Simulation summary

1. aqueous Si-Si bond oxidation reaction SiH2(OH)-SiH(SiH3)2 + H2O2 (cluster model of silicon), 3 more waters included explicitly, 1 mol dm⁻³ etchant, oxidation proceeds stepwise: PBE0-D3(BJ)/SMD//B3LYP-D4 (remark: this method missed its lab check; the change with temperature is unreliable) log10 of the Eyring rate per bond in s⁻¹ (80 °C, 1 mol/L of etchant) 0.2
2. the gas-phase protolysis SiH3N(CH3)2 + N2H4 → SiH3NHNH2 + HN(CH3)2: r²SCAN-D4//ωB97X-D3(BJ) (remark: the same calculation in ωB97M-V missed its lab check on activation energies) activation enthalpy at 298 K (from separated reactants, singlet path) 77.1 kJ/mol
3. amorphous Ga-Zn oxide (Ga:Zn = 1:2), O atom (bonded to 3 Zn; 2.76 Å from the defect) at an O vacancy holding two H (charge 0; as two H on metals; the missing O was bonded to 1 Ga and 3 Zn; nearest metals Zn at 1.6 Å, Ga at 1.9 Å, Zn at 1.9 Å, Zn at 3.0 Å and Zn at 3.2 Å): LAK on r²SCAN geometries (remark: such values missed their lab check; a learned potential made the glass) quadrupole coupling C_Q of ¹⁷O 4.35 MHz
4. α-cristobalite SiO2(101) with 4.9 Q³ silanols/nm², surface O atom (bonded to Si, and to Sn of the adsorbate; 0.4 Å below the adsorbate-free surface's top heavy atom) beside the adsorbed product of the step O-Sn(NMe2)3* → O-SnH(NMe2)2* + MeN=CH2 (earlier: Sn(NMe2)4 binds at O-H and loses NMe2 as HNMe2), coverage 0.61 × 10¹⁴ cm⁻²: r²SCAN+rVV10 (remark: the product may have lower forms) bond length O-Si 1.60 Å, bond length O-Sn (to the adsorbate) 1.95 Å
5. Al–N bond-breaking reaction with two HF in aqueous etching of AlN, modeled by the Al(OH)2(H2O)-NHAl(OH)2(H2O) cluster, with 3 extra waters treated explicitly, 1 mol L⁻¹ preassembled etchant, metal first coordinates the incoming group: PBE0-D3(BJ)/SMD//B3LYP-D4 (remark: this method missed its lab check; rough, as its top isn't a saddle; the metal has fewer neighbors than in many solids, so may react far more easily than its film; the metal may hold too few waters; ωB97M-V's barriers on metals are below measured ones; forms with a further bridge, which can be much lower, were left out) Gibbs energy barrier at 25 °C (largest rise from the reactants or any minimum reached first) 53.5 kJ/mol, log10 of the Eyring rate per bond in s⁻¹ (25 °C, 1 mol/L of preassociated etchant) 3.4
6. CH2CN adsorbed on Ni-terminated δ-Ni2Si(100) (axes b < a < c): optB88-vdW//rev-vdW-DF2 (remark: the same calculation in rev-vdW-DF2 missed its lab check) formation energy (against CH4(g), NH3(g) and H2(g)) 2.49 eV
7. elementary step SiH2F* + * → SiHF* + H* on TaSi2(10-12) with Si termination: r²SCAN+rVV10//rev-vdW-DF2 (remark: not checked against measurements; the surface itself rearranges) reaction energy (each species adsorbed separately) -0.37 eV
8. aqueous cleavage of the Si-H bond of Si(SiH3)3-H (a cluster model of silicon) by HF with acetic acid, 3 more waters included explicitly, 1 mol dm⁻³ etchant with its components already associated, proceeds directly with no adduct: ωB97M-V/C-PCM//B3LYP-D4 (remark: this method missed its lab check) Gibbs energy barrier at 25 °C (largest rise from the reactants or any minimum reached first) 99.5 kJ/mol, log10 of the Eyring rate per bond in s⁻¹ (25 °C, 1 mol/L of preassociated etchant) -4.6
9. InGaZnO4 in a low-density amorphous state at 4.75 g/cm³, O atom (bonded to 1 Ga and 2 Zn; 3.80 Å from the defect) at interstitial H (charge -1; as H on metal; nearest metals Ga at 1.6 Å, In at 2.3 Å, Zn at 2.7 Å, Ga at 3.0 Å and Ga at 3.0 Å): LAK on r²SCAN geometries (remark: such values missed their lab check; a learned potential made the glass; usually not the lowest form at this charge; includes a lasting rearrangement of the glass) quadrupole coupling C_Q of ¹⁷O 4.89 MHz
10. one Ir atom on free-standing monolayer 1H-WS2 with a vacancy of one W and all its six S neighbours, where it lands, in a periodic sheet of 74 atoms: r²SCAN+rVV10 highest filled level relative to the vacuum (on the atom's side) -5.76 eV, lowest empty level relative to the vacuum (on the atom's side) -5.53 eV
11. 4-layer MoS2 slab with the stacking sequence AbA/BcB/CaC/BcB, stacking notation starts at the bottom, capitals mark anions: r²SCAN+rVV10 spacing between the facing atomic planes of layers 1 and 2 (from the bottom) 3.102 Å, spacing between the facing atomic planes of layers 2 and 3 (from the bottom) 3.094 Å, spacing between the facing atomic planes of layers 3 and 4 (from the bottom) 3.102 Å
12. gas-phase oxidative addition Ru(cymene) + SiH4 → RuH(cymene)(SiH3), cymene: p-cymene: r²SCAN-D4 on a saddle from the learned potential OrbMol-v2 (remark: not checked against measurements; DFT didn't confirm this saddle) transition-state electronic energy relative to the separated reactants (singlet path) 42.5 kJ/mol
13. Cl at the coincidence interface of Ir(111) with Ti(0001), most stable site, one solute atom per 1.02 nm², matched at 16:13 surface cells, rotated by 13.9°, Ti strained by 2.7% and 2.7%: r2SCAN meta-GGA (remark: an idealized interface, with no sites tried inside the Ti; the interface's composition is only metastable; a lower structure may exist; a lower, rearranged form isn't counted) shortest Cl-Ti distance from the solute 2.22 Å, shortest Cl-Ir distance from the solute 2.28 Å, Bader charge of the Cl solute -0.76 e, Hirshfeld magnetic moment of the Cl solute 0.00 μB, Voronoi volume of the Cl solute 15.0 Å³
14. cubic ZnS, S-site vacancy, most favourable atomic arrangement for each defect charge: DD-r²SCAN (remark: not checked against measurements) lowest principal value of the elastic dipole (positive if it expands the crystal) (charge 0) -11.6 eV, middle principal value of the elastic dipole (positive if it expands the crystal) (charge 0) -11.6 eV, highest principal value of the elastic dipole (positive if it expands the crystal) (charge 0) -5.3 eV
15. CoSi(100), Co/Si-terminated: cyclo[CH(SiH)CHCHCHCH]* → cyclo[CH(Si)CHCHCHCH]* + H*: harmonic transition-state theory on RPBE//rev-vdW-DF2 log10 of the forward rate constant in s⁻¹ (200 °C) 10.4, log10 of the forward rate constant in s⁻¹ (300 °C) 11.0, log10 of the forward rate constant in s⁻¹ (400 °C) 11.4
16. dissociation of adsorbed Ta(CH3O)N into adsorbed Ta(CH3O) and adsorbed N on the N-terminated (10-11) surface of ε-TaN: rev-vdW-DF2 (remark: this method puts whole depositions too far uphill) reaction energy (each species adsorbed separately) 0.90 eV
17. hydroxylated monoclinic ZrO2(-111), with 4.5 bridging OH per nm², C atom (bonded to H and 2 C) of intact adsorbed acetylacetone (enol), coverage 0.75 per nm²: r²SCAN ΔSCF on r²SCAN+rVV10 geometries (remark: its lab check passed, but had no case like this; at best metastable, as a reacted form is lower; a bond of the surface opens) core-level C 1s binding energy (from the vacuum level of the adsorbate-free surface, calibrated to one measured line) 289.20 eV
18. Ir (Fm-3m), stretched along [100] with all other stress components relaxed to a constant 2 GPa hydrostatic tension, stress and strain in excess of their hydrostatic values: GGA-PBEsol (remark: not checked against measurements; in r2SCAN an instability sets in before the peak) ideal tensile strength (first peak of the true stress) 51.6 GPa, engineering tensile strain at the peak stress 25 %
19. ZrO2 (polar orthorhombic Pca2₁) doped with Ba on 6.25% of the cation sublattice and charge-balanced by vacancies on 3.12% of O sites, fully relaxed Zr30Ba2O62 supercell, one special quasi-random structure: r2SCAN meta-GGA (remark: not checked against measurements) mean optical permittivity 4.95
20. Si at the Σ11 (113) symmetric tilt boundary about [1-10] in fcc Rh, substitutional solute on the Rh site, 1.19 atoms nm⁻²: r²SCAN + Landauer transport (remark: this method missed its lab check on pure metals' clean boundaries; may not be converged) specific resistance added to the clean boundary's 0.055 fΩ m², specific resistance 0.249 fΩ m², mean electron reflection probability 37.0 %, Landauer conductance per area 1.487 ×10¹⁵ S/m²
21. 4H-SiC (P63mc), Mg atom occupying a Si lattice site, 1×10²⁰ cm⁻³ defects of charge -2 on quasi-cubic Si sites of the 4H lattice, ignoring scattering by free carriers: HSE06 (partly with r²SCAN force constants) + T-matrix and Boltzmann transport (remark: the same calculation in r2SCAN missed its lab check on dopants that give free carriers; the defect's scattering is probably a little low) mean phonon-defect scattering rate from the force-constant change alone (2 THz) 0.083 ns⁻¹, mean phonon-defect scattering rate from the force-constant change alone (3 THz) 0.42 ns⁻¹, mean phonon-defect scattering rate from the force-constant change alone (4 THz) 1.5 ns⁻¹, mean phonon-defect scattering rate from the force-constant change alone (6 THz) 23 ns⁻¹, mean phonon-defect scattering rate from the force-constant change alone (8 THz) 130 ns⁻¹, mean phonon-defect scattering rate from the force-constant change alone (12 THz) 68 ns⁻¹
22. splitting of adsorbed MoH2 into adsorbed MoH and one hydrogen adatom on the silicon-terminated (10-11) plane of hexagonal MoSi2: rev-vdW-DF2 (remark: this method missed its lab check; the surface itself rearranges; an adsorbed atom has sunk below the surface; the barrier may be far too high, as the path may not begin at the reactant's lowest pose) activation barrier from the adsorbed reactant 0.40 eV
23. zinc-blende GaP (F-43m), V on Ga's site, neutral, 2 unpaired electrons: GGA-PBEsol (remark: from a small supercell, whose images affect the defect strongly) distance from V to P (the 4 nearest P) 2.34 Å, stretching force constant between V and P (the 4 nearest P) 8.0 eV/Å²
24. Pca2_1 Hf0.5Zr0.5O2:Mg with 3.12% Mg on the cation sublattice and 1.56% compensating plus 3.12% uncompensated V_O on the O sublattice, zero external stress, one Zr16Hf15MgO61 SQS supercell, one domain, index 1 for the long axis and 3 for the polar axis, pointing along P relative to fluorite: r2SCAN meta-GGA (remark: not checked against measurements) elastic constant C11 333 GPa, elastic constant C22 380 GPa, elastic constant C33 376 GPa, elastic constant C23 124 GPa, elastic constant C13 101 GPa, elastic constant C12 128 GPa